Computed values

tetragonal NiPdSb [P4/nmm]; DFT (r2SCAN); ħω_p (intraband, unscreened): 5.62 eV; unscreened plasma energy (minimum over polarisation directions): 4.06 eV; lowest-energy plasmon: 15.36 eV; negative of the ratio of the real to the imaginary part of the permittivity at 633 nm: 0.51; solar absorptivity of the opaque material: 37 %; fraction of daylight transmitted by a 10-nm-thick film: 40 %
orthorhombic TiMoB2 [Amm2]; DFT (r2SCAN); ħω_p (intraband, unscreened): 3.28 eV; unscreened plasma energy (minimum over polarisation directions): 2.77 eV; lowest-energy plasmon: 23.41 eV; negative of the ratio of the real to the imaginary part of the permittivity at 633 nm: 0.01; solar absorptivity of the opaque material: 43 %; fraction of daylight transmitted by a 10-nm-thick film: 25 %
tetragonal Ca2MgCu3As4 [P-4m2]; DFT (r2SCAN); ħω_p (intraband, unscreened): 4.54 eV; unscreened plasma energy (minimum over polarisation directions): 0.50 eV; lowest-energy plasmon: 14.83 eV; solar absorptivity of the opaque material: 53 %; fraction of daylight transmitted by a 10-nm-thick film: 36 %; width of the hyperbolic region: 1.10 eV
triclinic Zr6ZnN [P-1]; DFT (r2SCAN); ħω_p (intraband, unscreened): 2.57 eV; unscreened plasma energy (minimum over polarisation directions): 2.11 eV; lowest-energy plasmon: 15.62 eV; solar absorptivity of the opaque material: 42 %; fraction of daylight transmitted by a 10-nm-thick film: 21 %; width of the hyperbolic region: 0.00 eV